DFT results

Li in an interstitial position (Liᵢ) in diamond cubic Si (global-minimum configuration found for each charge state) was studied in r2SCAN, where its isotropic elastic dipole in charge state +1 with the Fermi level at the VBM (positive for lattice expansion) equals 3.9 eV.
Cr incorporated on the Al sublattice (Cr_Al) in B2 RuAl (No. 221) was studied in PBEsol (remark: not checked against measurements), where its isotropic elastic dipole (positive for lattice expansion) equals -2.2 eV.